Simulation summary

[DFT (r2SCAN)] TiSnS2Se2 (Cm), point defect P_S (site 3 of 3), 1 in 12: unit-cell edge length a = 13.55 Å, lattice parameter b = 7.193 Å, lattice parameter c = 7.941 Å, avg. dopant–NN distance (3 neighbors) = 2.373 Å, volumetric strain based on volume per atom = 7.878 %
[rVV10] Sn2PtS6 (C2/m), nanosheet, 2 layers (remark: doubtful): electron effective mass = 0.45 mₑ
[mBJ] CsRbCdNiF6 (F-43m) (remark: not the ground state): largest local magnetic moment (spin contribution) = 1.865 Bohr magnetons
[DFT (PBEsol)] La2PdCu3Al4 (P-4m2): density of states within about 0.4 eV of the Fermi energy = 0.662 states/eV per atom
[MS1] FeCo5Zn2 (I4/mmm): density of states within about 0.2 eV of the Fermi energy = 0.403 states/eV per atom, spin polarization near the Fermi level = -19.47 %, largest local magnetic moment (spin contribution) = 2.770 Bohr magnetons
[DFT (PBEsol)] BaSrH2Br4 (Pm): average volume per atom = 27 Å3/atom
[DFT (r2SCAN)] Fe5Ir (Cmmm): net magnetization = 2.4 μB per atom
[DFT (PBEsol)] Li2ZrO3(010) slab (Cmmm), 9.5 Å film: electron affinity χ = 2.3 eV
[DFT (PBEsol)] Ca3Pd4Al4 (I-42m), point defect Zn_Pd, 1 in 12: substitution energy E_sub = 1.2 eV
[hybrid DFT (HSE06)] MgYAu4Zn2 (R-3m): calculated electronic band gap = 0.0 eV
[PET-OMat-S (machine-learned potential)] TiMoSiC3 (P3m1), neutral point defect C_Si (site 1 of 2), 48-atom cell, from the pure elements: E_f = 4.4 eV
[r2SCAN+SOC] Sc3HfCu2(110) slab (P4/mmm), 9.0 Å film: calculated electronic band gap = 0.0 eV